Computed values

Co in P6₃/mmc, free-standing (0001) nanofilm (thickness 0.99 nm), 5 ML thick / DFT-PBEsol (remark: a lower magnetic state may have been missed) / maximum atomic magnetic moment 1.69 Bohr magnetons / lowest site magnetic moment (largest moment taken as positive) 1.55 Bohr magnetons / sum of local magnetic moments per 5-atom cell 8.13 Bohr magnetons
Rh in Fm3̄m, free-standing (111) nanofilm (thickness 1.76 nm), 8 ML thick / DFT-r2SCAN (remark: the relaxation wasn't fully converged; magnetic here, unlike the bulk, perhaps spuriously; its moments are unsure; functionals differ widely on its moments) / maximum atomic magnetic moment 0.25 Bohr magnetons / lowest site magnetic moment (largest moment taken as positive) -0.05 Bohr magnetons / sum of local magnetic moments per 8-atom cell 0.54 Bohr magnetons